Computed values

| Crystal | Symmetry | Theory | Hole mass (harmonic mean over directions) [m_e] | Shear modulus (Hill average) [GPa] | Young's modulus (Hill average) [GPa] | Highest zone-centre vibration of the computed cell [cm⁻¹] | Energy of mixing from RbCdIrBr4Cl2 and RbCdIrI4Cl2 in the C2 structure [meV/atom] | Poisson's ratio (Hill average) |
|---|---|---|---|---|---|---|---|---|
| RbCdIrI3BrCl2 | P1, no. 1 | PBEsol | 1.772 | 4.02 | 10.99 | 318.1 | 0.054 | 0.368 |